Calculated properties

Calculations on NaBaUO₄ (space group I4mm) with r²SCAN+U shifted to the HSE06 gap yield an ordinary-ray index of refraction at a wavelength of 589 nm of 1.90 and a n_c(589 nm) of 1.98. Calculations on NaSr₂InCl₈ (space group P2/m) with r²SCAN+rVV10 shifted to the HSE06 gap yield a refractive index at 589 nm at 11° to the c axis of 1.70, a refractive index at 589 nm for light polarized at 10° to a of 1.70 and a RI at 589 nm (along b) of 1.72. With r²SCAN+U+rVV10 shifted to the HSE06 gap, we obtain for PbInVCl6 (space group P312) an ordinary-ray index of refraction at a wavelength of 589 nm of 2.08 and a n_c(589 nm) of 2.07. Calculations on La₃BiSe₆ (space group Cmc2₁) with r²SCAN+rVV10 shifted to the HSE06 gap yield a refractive index at 589 nm for light polarized along a of 3.02, a RI at 589 nm (along b) of 3.46 and a n_c(589 nm) of 3.46. With r²SCAN shifted to the HSE06 gap, we obtain for Ta₂FeRuAs₂ (space group Pm) a RI at 589 nm (along b) of 4.96, a refractive index n for 589 nm light polarised nearly normal to the b–c plane of 4.96 and a refractive index at 589 nm at 5° to the c axis of 4.98. With r²SCAN+rVV10 shifted to the HSE06 gap, we obtain for Ba₆Bi₃As (space group P2₁/c) a RI at 589 nm (along b) of 3.68, a refractive index n for 589 nm light polarised nearly normal to the b–c plane of 3.67 and a refractive index at 589 nm at 5° to the c axis of 3.90. With r²SCAN+U shifted to the HSE06 gap, we obtain for Ba₂MgV₂Si₄O₁₄ (space group P1) a refractive index n for 589 nm light polarised nearly normal to the b–c plane of 1.72, a real part of the refractive index at 589 nm with the electric field 44° off the b axis of 1.76 and a refractive index at 589 nm at 46° to the c axis of 2.01. Calculations on Ca3PbPo4 (space group Pmmm) with r²SCAN+rVV10 shifted to the HSE06 gap yield a refractive index at 589 nm for light polarized along a of 3.58, a RI at 589 nm (along b) of 4.65 and a n_c(589 nm) of 3.55.